Within DFT-r2SCAN, monoclinic Li-Pd compound Li$_7$Pd$_5$ (No. 12) is found to have a magnetic moment per atom of 0.00 Bohr magnetons per atom.
hexagonal Hf$_{36}$SnSi$_{17}$C$_{18}$ (No. 187) was studied in DFT-r2SCAN, where its magnetic moment per atom equals 0.00 Bohr magnetons per atom.
triclinic Bi$_8$Ga$_{16}$TeS$_{31}$ (No. 1) was studied in r²SCANh, where its magnetic moment per atom equals 0.00 Bohr magnetons per atom.
Within DFT-r2SCAN, orthorhombic ScPtP (scandium platinum phosphide) (No. 62) is found to have a magnetic moment per atom of 0.00 Bohr magnetons per atom.
Within r²SCAN+rVV10, LaZn3In (Cmme) is found to have a magnetic moment per atom of 0.00 Bohr magnetons per atom.
Within DFT-r2SCAN, orthorhombic Cs-Pd-Hg compound Cs$_2$Pd$_2$Hg (No. 71) is found to have a magnetic moment per atom of 0.00 Bohr magnetons per atom.
Within DFT-r2SCAN, monoclinic K-Pt-In compound KPt$_2$In$_3$ (No. 12) is found to have a magnetic moment per atom of 0.00 Bohr magnetons per atom.
Within DFT-r2SCAN, hexagonal ZnMoN$_2$ (zinc molybdenum nitride) (No. 186) is found to have a magnetic moment per atom of 0.00 Bohr magnetons per atom.
cubic Pb$_8$Ti$_7$NbO$_{24}$ (lead titanium niobium oxide) (No. 221) was studied in DFT-HSE06, where its magnetic moment per atom equals 0.01 Bohr magnetons per atom.
monoclinic Ir$_8$As$_{23}$N (No. 6) was studied in DFT-r2SCAN, where its magnetic moment per atom equals 0.00 Bohr magnetons per atom.
Y16Bi15VO48 (P1) was studied in DFT-r2SCAN (remark: the magnetic order is undecided), where its magnetic moment per atom equals 0.03 Bohr magnetons per atom.
GaHf3N2 (P63/mmc) was studied in r²SCANh, where its magnetic moment per atom equals 0.00 Bohr magnetons per atom.
Within r²SCAN+rVV10, tetragonal Cd$_2$SiS$_4$ (No. 82) is found to have a magnetic moment per atom of 0.00 Bohr magnetons per atom.
LiPtBi (F-43m) was studied in DFT-r2SCAN, where its magnetic moment per atom equals 0.00 Bohr magnetons per atom.
Within r²SCAN+rVV10, cubic Li-Rh-Ga compound LiRhGa$_2$ (No. 225) is found to have a magnetic moment per atom of 0.00 Bohr magnetons per atom.
monoclinic Sr$_8$Hf$_7$VN$_{16}$ (strontium hafnium vanadium nitride) (No. 12) was studied in DFT-PBEsol, where its magnetic moment per atom equals 0.00 Bohr magnetons per atom.